Computed values

When SrMgGe (P4/nmm) is calculated with r2SCAN+rVV10, the density is 3.95 g/cm³, the cohesive energy is 3.26 eV/atom and the states at Fermi level is 0.023 per eV per atom.

When CaTh$_{2}$CN$_{2}$ (P$\bar{3}$m1) is calculated with DFT-r2SCAN, the density is 8.48 g/cm³, the energy above competing phases is 38 meV/atom and the cohesive energy is 6.39 eV/atom.

When P4O7S (Cm) is calculated with r2SCAN+rVV10, the density is 2.11 g/cm³, the energy above competing phases is 116 meV/atom and the cohesive energy is 4.78 eV/atom.

We ran r2SCAN+rVV10 on In$_{2}$SnI$_{4}$ (Pbam) and found that its density is 4.96 g/cm³ and its cohesive energy is 2.57 eV/atom.

When Y$_{2}$MgGa$_{2}$ (P4/mbm) is calculated with DFT-r2SCAN, the density is 4.86 g/cm³, the cohesive energy is 3.76 eV/atom and the states at Fermi level is 0.58 per eV per atom.

When ThMn$_{2}$Al$_{2}$Si (Cmmm) is calculated with DFT-r2SCAN, the density is 6.81 g/cm³, the cohesive energy is 4.46 eV/atom and the states at Fermi level is 0.573 per eV per atom.

We ran r2SCAN+rVV10 on Na$_{2}$HgI$_{4}$ (I$\bar{4}$2m) and found that its density is 4.46 g/cm³, its energy above competing phases is 78 meV/atom and its cohesive energy is 2.17 eV/atom.

When BaP2O6 (Pna21) is calculated with DFT-r2SCAN, the density is 3.87 g/cm³, the energy above competing phases is -20 meV/atom and the cohesive energy is 5.61 eV/atom. As measured, BaP2O6 (amorphous) has a density of 3.66 g/cm³ (melt-quenched glass).

When KBeF$_{3}$ (Pnma) is calculated with r2SCAN+rVV10, the density is 2.51 g/cm³, the energy above competing phases is 4 meV/atom and the cohesive energy is 4.90 eV/atom.

When Li(H2Se)(SeH) (C2/m) is calculated with r2SCAN+rVV10, the density is 2.42 g/cm³, the energy above competing phases is 39 meV/atom and the cohesive energy is 2.67 eV/atom.

We ran DFT-r2SCAN on LiCdBO3 (P-6) and found that its density is 4.56 g/cm³, its energy above competing phases is -19 meV/atom and its cohesive energy is 5.04 eV/atom. Measurements on it find a density of 4.5 g/cm³ (hexagonal, single crystal).

We ran DFT-r2SCAN on Li$_{5}$TlB$_{4}$ (Pmm2) and found that its density is 3.57 g/cm³, its energy above competing phases is 45 meV/atom, its cohesive energy is 3.69 eV/atom and its states at Fermi level is 0.20 per eV per atom.